BaCaZnTe3 (Cmcm), neutral vacancy on the zinc sublattice, 36-atom cell, chemical potentials of the pure elements; SevenNet-l3i5+D3(BJ) (machine-learned potential); defect formation enthalpy ΔHf 1.26 eV
MgWPt2 (P4/mmm), neutral Pt vacancy, 32-atom cell, from the pure elements; rVV10 (remark: doubtful: it includes the strain energy of another functional's geometry); defect formation enthalpy ΔHf 2.45 eV
Be2CdZn2Se5 (R3m), neutral Be interstitial, 40-atom cell, from the pure elements; PBEsol; defect formation enthalpy ΔHf 2.08 eV
Ca4Sb2S (I-42d), neutral vacancy on the antimony sublattice, 28-atom cell, chemical potentials of the pure elements; optB88-vdW; defect formation enthalpy ΔHf 3.81 eV
Zr4Ag (I4/mmm), neutral interstitial carbon atom, 25-atom cell, Zr-rich growth conditions; OFR2 (remark: doubtful: it includes the strain energy of another functional's geometry); defect formation enthalpy ΔHf -1.65 eV
Ba2As (Pnma), neutral vacancy on the barium sublattice (9-fold site), 24-atom cell, As-rich growth conditions; PBEsol; defect formation enthalpy ΔHf -0.61 eV
Mo2Ru4CuAl (R-3m), neutral vacancy on the molybdenum sublattice, 32-atom cell, chemical potentials of the pure elements; PBEsol; defect formation enthalpy ΔHf 3.09 eV
Mg2HgZn3S6 (Cm), neutral vacancy on the sulfur sublattice (next to 1 Hg, 2 Mg and 1 Zn), 36-atom cell, chemical potentials of the pure elements; LDA (remark: doubtful: it includes the strain energy of another functional's geometry); defect formation enthalpy ΔHf 2.82 eV
Ca2AgIn8 (P4/mmm), neutral In interstitial, 44-atom cell, from the pure elements; r2SCAN (remark: doubtful); defect formation enthalpy ΔHf 0.01 eV
KLa2TaO6 (C2/m), neutral vacancy on the oxygen sublattice (site 4 of 4), 40-atom cell, chemical potentials of the pure elements; PBEsol; defect formation enthalpy ΔHf 6.16 eV
Ta2Nb4CN5 (P-6m2), neutral native nitrogen interstitial, 48-atom cell, chemical potentials of the pure elements; PET-OMat-S (machine-learned potential); defect formation enthalpy ΔHf 2.94 eV
Rh5Ni2 (I4/mmm), neutral vacancy on the rhodium sublattice (site 3 of 3), 35-atom cell, Ni-rich growth conditions; r2SCAN (remark: doubtful); defect formation enthalpy ΔHf 1.72 eV